Calculated properties

* monoclinic Cl4La4S3Se (Pm): DFT-r2SCAN formation energy -2.60 eV per atom
* tetragonal In4Sc3Y (I4/mmm): DFT-HSE06 formation energy -0.51 eV per atom
* hexagonal N2PSnZr4 (P-6m2): DFT-PBEsol formation energy -1.46 eV per atom
* orthorhombic O4PRb2Tl (Imm2): DFT (LDA) formation energy -2.14 eV per atom